## amorphous In-Ga-Zn oxide (In:Ga:Zn = 4:2:3), O atom (neighbours Ga at 1.87 Å (which has 5 O), Zn at 1.97 Å (4 O), In at 2.11 Å (6 O); 3.07 Å from the defect) at an O vacancy (charge 0; the missing O was bonded to 1 In, 1 Ga and 1 Zn; nearest metals In at 1.4 Å, Zn at 1.9 Å, Zn at 2.7 Å, Ga at 3.1 Å and In at 3.4 Å)
LAK on r2SCAN geometries results
remark: such values missed their lab check; a learned potential made the glass
quadrupole coupling C_Q of ¹⁷O: 3.30 MHz
field-gradient asymmetry η: 0.48

## a-InGaZnO₄ (cooling rate 3 K/ps), O atom (bonded to 1 In, 1 Ga and 1 Zn; 3.40 Å from the defect) at an O vacancy (charge 0; the missing O was bonded to 1 Ga and 2 Zn; nearest metals Ga at 1.4 Å, Zn at 1.8 Å, Zn at 1.9 Å, Ga at 2.9 Å and Ga at 3.0 Å)
r2SCAN results
remark: such values missed their lab check; a learned potential made the glass
quadrupole coupling C_Q of ¹⁷O: -4.74 MHz
field-gradient asymmetry η: 0.74

## a-In-Zn-O (cation ratio In:Zn = 1:1), O atom (bonded to 2 In and 2 Zn; 1.71 Å from the defect) at an O vacancy holding two H (charge +2; as one H on metal and a hydroxyl; the missing O was bonded to 4 In; nearest metals In at 2.0 Å, In at 2.1 Å, In at 2.4 Å, In at 2.6 Å and In at 3.5 Å)
LAK on r2SCAN geometries results
remark: such values missed their lab check; a learned potential made the glass
quadrupole coupling C_Q of ¹⁷O: -2.78 MHz

## amorphous In-Ga-Zn oxide (In:Ga:Zn = 10:1:1), O atom (bonded to 3 In; 3.63 Å from the defect) at an O vacancy (charge +2; the missing O was bonded to 3 In; nearest metals In at 2.3 Å, In at 2.5 Å, In at 3.0 Å, In at 3.2 Å and In at 3.5 Å)
LAK on r2SCAN geometries results
remark: such values missed their lab check; a learned potential made the glass
quadrupole coupling C_Q of ¹⁷O: 4.48 MHz

## a-Ga-Zn-O (cation ratio Ga:Zn = 2:1), O atom (bonded to 2 Ga and 1 Zn at 1.80 to 2.02 Å), defect-free, melt-quenched sample 2
LAK on r2SCAN geometries results
remark: such values missed their lab check; a learned potential made the glass
quadrupole coupling C_Q of ¹⁷O: -4.47 MHz

## amorphous InGaZnO_x (In/Ga/Zn molar ratio 2/1/1), O atom (bonded to 1 In, 1 Ga and 1 Zn; 3.99 Å from the defect) at interstitial H (charge +1; as a hydroxyl; nearest metals Zn at 2.6 Å, In at 2.6 Å, In at 2.6 Å, Zn at 3.0 Å and Ga at 3.0 Å)
r2SCAN results
remark: such values missed their lab check; a learned potential made the glass
quadrupole coupling C_Q of ¹⁷O: 3.97 MHz
field-gradient asymmetry η: 0.67

## a-In-Zn-O (cation ratio In:Zn = 1:3), O atom (bonded to 4 Zn at 1.96 to 2.14 Å), defect-free, melt-quenched sample 3
HSE06 on r2SCAN geometries results
remark: such values missed their lab check; a learned potential made the glass; the sign means little, as η is near 1
quadrupole coupling C_Q of ¹⁷O: -2.30 MHz

## a-In-Ga-O (cation ratio In:Ga = 3:1), O atom (bonded to 4 In at 2.10 to 2.31 Å) (the lower in coupling of 2 such), defect-free, melt-quenched sample 4
HSE06 on r2SCAN geometries results
remark: such values missed their lab check; a learned potential made the glass
quadrupole coupling C_Q of ¹⁷O: -2.28 MHz

## amorphous In-Ga-Zn oxide (In:Ga:Zn = 3:1:1), O atom (bonded to 3 In; 3.46 Å from the defect) at interstitial H (charge +1; as a hydroxyl; nearest metals Zn at 2.5 Å, In at 2.7 Å, Zn at 2.7 Å, In at 2.8 Å and Zn at 2.8 Å)
HSE06 on r2SCAN geometries results
remark: such values missed their lab check; a learned potential made the glass
quadrupole coupling C_Q of ¹⁷O: 4.85 MHz

## amorphous InGaZnO_x (In/Ga/Zn molar ratio 1/4/1), O atom (bonded to 2 Ga and 1 Zn; 2.96 Å from the defect) at an O vacancy holding two H (charge +2; as one H on metal and a hydroxyl; the missing O was bonded to 1 In and 2 Ga; nearest metals Ga at 1.6 Å, Ga at 2.0 Å, In at 2.6 Å, Ga at 3.2 Å and Ga at 3.3 Å)
HSE06 on r2SCAN geometries results
remark: such values missed their lab check; a learned potential made the glass
quadrupole coupling C_Q of ¹⁷O: -4.85 MHz

## amorphous form of Ga₂O₃, O atom (bonded to 3 Ga; 3.72 Å from the defect) at an O vacancy holding two H (charge +2; as one H on metal and a hydroxyl; the missing O was bonded to 3 Ga; nearest metals Ga at 1.8 Å, Ga at 1.9 Å, Ga at 2.2 Å, Ga at 2.8 Å and Ga at 2.9 Å)
r2SCAN results
remark: such values missed their lab check; a learned potential made the glass
quadrupole coupling C_Q of ¹⁷O: 4.80 MHz
field-gradient asymmetry η: 0.36

## amorphous InGaZnO_x (In/Ga/Zn molar ratio 1/3/2), O atom (bonded to 2 Ga and 1 Zn; 3.78 Å from the defect) at interstitial H (charge -1; as a hydroxyl; nearest metals Zn at 2.4 Å, In at 2.7 Å, In at 2.8 Å, Ga at 2.8 Å and Ga at 3.0 Å)
r2SCAN results
remark: such values missed their lab check; a learned potential made the glass; it may ionize in a larger cell; metals trap two of the electrons, and in HSE06 such forms are almost never as stable as charge +1
quadrupole coupling C_Q of ¹⁷O: 4.92 MHz
field-gradient asymmetry η: 0.67

## amorphous InGaZnO_x (In/Ga/Zn molar ratio 3/1/2), O atom (bonded to 1 In, 1 Ga and 2 Zn; 3.92 Å from the defect) at interstitial H (charge -1; as a hydroxyl; nearest metals Ga at 2.5 Å, In at 2.8 Å, Zn at 2.8 Å, Zn at 3.2 Å and Ga at 3.3 Å)
LAK on r2SCAN geometries results
remark: such values missed their lab check; a learned potential made the glass; it may ionize in a larger cell; metals trap two of the electrons, and in HSE06 such forms are almost never as stable as charge +1
quadrupole coupling C_Q of ¹⁷O: 1.73 MHz

## amorphous In-Ga-Zn oxide (In:Ga:Zn = 2:1:3), O atom (bonded to 2 In and 1 Zn; 3.17 Å from the defect) at an O vacancy (charge +2; the missing O was bonded to 2 In and 2 Zn; nearest metals Zn at 2.5 Å, Zn at 2.5 Å, In at 2.5 Å, In at 3.0 Å and Zn at 3.1 Å)
r2SCAN results
remark: such values missed their lab check; a learned potential made the glass
quadrupole coupling C_Q of ¹⁷O: -5.25 MHz
field-gradient asymmetry η: 0.43

## a-In-Ga-O (cation ratio In:Ga = 2:1), O atom (bonded to 3 In and 1 Ga at 2.11 to 2.22 Å), defect-free, melt-quenched sample 2
LAK on r2SCAN geometries results
remark: such values missed their lab check; a learned potential made the glass
quadrupole coupling C_Q of ¹⁷O: -1.93 MHz

## amorphous InGaZnO_x (In/Ga/Zn molar ratio 1/2/1), O atom (bonded to 1 In, 2 Ga and 1 Zn; 3.45 Å from the defect) at an O vacancy holding one H (charge -1; as H on metal; the missing O was bonded to 1 Ga and 3 Zn; nearest metals Zn at 1.7 Å, Zn at 1.8 Å, Zn at 2.3 Å, Ga at 2.8 Å and In at 3.5 Å)
r2SCAN results
remark: such values missed their lab check; a learned potential made the glass; metals trap two of the electrons, and in HSE06 such forms are almost never as stable as charge +1; the sign means little, as η is near 1
quadrupole coupling C_Q of ¹⁷O: -1.45 MHz
field-gradient asymmetry η: 0.92

## amorphous InGaZnO_x (In/Ga/Zn molar ratio 1/1/4), O atom (bonded to 3 In and 1 Zn; 3.26 Å from the defect) at interstitial H (charge -1; as a hydroxyl; nearest metals In at 2.5 Å, Zn at 2.7 Å, Zn at 2.7 Å, Zn at 2.7 Å and Zn at 2.7 Å)
r2SCAN results
remark: such values missed their lab check; a learned potential made the glass; metals trap two of the electrons, and in HSE06 such forms are almost never as stable as charge +1; includes a lasting rearrangement of the glass
quadrupole coupling C_Q of ¹⁷O: -1.69 MHz
field-gradient asymmetry η: 0.57

## a-Ga-Zn-O (cation ratio Ga:Zn = 5:1), O atom (bonded to 3 Ga; 3.71 Å from the defect) at interstitial H (charge -1; as a hydroxyl; nearest metals Ga at 2.4 Å, Ga at 2.4 Å, Zn at 2.9 Å, Ga at 2.9 Å and Ga at 3.3 Å)
r2SCAN results
remark: such values missed their lab check; a learned potential made the glass; metals trap two of the electrons, and in HSE06 such forms are almost never as stable as charge +1
quadrupole coupling C_Q of ¹⁷O: 4.76 MHz
field-gradient asymmetry η: 0.35

## amorphous form of In₂O₃, O atom (bonded to 4 In; 2.63 Å from the defect) at an O vacancy (charge +2; the missing O was bonded to 4 In; nearest metals In at 1.9 Å, In at 2.3 Å, In at 2.6 Å, In at 2.8 Å and In at 3.0 Å)
LAK on r2SCAN geometries results
remark: such values missed their lab check; a learned potential made the glass
quadrupole coupling C_Q of ¹⁷O: 1.63 MHz

## amorphous In-Ga oxide (In:Ga = 1:2), O atom (bonded to 2 In and 1 Ga; to 3 In and 1 Ga without the defect; 2.10 Å from the defect) at interstitial H (charge -1; as a hydroxyl; nearest metals Ga at 2.4 Å, In at 2.5 Å, In at 2.8 Å, Ga at 2.9 Å and Ga at 3.0 Å)
HSE06 on r2SCAN geometries results
remark: such values missed their lab check; a learned potential made the glass; it may ionize in a larger cell; metals trap two of the electrons, and in HSE06 such forms are almost never as stable as charge +1
quadrupole coupling C_Q of ¹⁷O: 2.60 MHz

## amorphous InGaZnO_x (In/Ga/Zn molar ratio 1/3/6), O atom (bonded to 1 In and 2 Ga; 3.95 Å from the defect) at interstitial H (charge +1; as a hydroxyl; nearest metals Ga at 2.4 Å, Zn at 2.4 Å, Ga at 2.6 Å, In at 2.9 Å and Ga at 3.1 Å)
r2SCAN results
remark: such values missed their lab check; a learned potential made the glass
quadrupole coupling C_Q of ¹⁷O: 4.64 MHz
field-gradient asymmetry η: 0.79

## a-In-Zn-O (cation ratio In:Zn = 5:1), O atom (bonded to 4 In; 2.99 Å from the defect) at an O vacancy (charge 0; the missing O was bonded to 3 In and 1 Zn; nearest metals In at 1.8 Å, Zn at 2.4 Å, In at 2.6 Å, In at 2.7 Å and In at 3.0 Å)
r2SCAN results
remark: such values missed their lab check; a learned potential made the glass; it may ionize in a larger cell
quadrupole coupling C_Q of ¹⁷O: -3.43 MHz
field-gradient asymmetry η: 0.78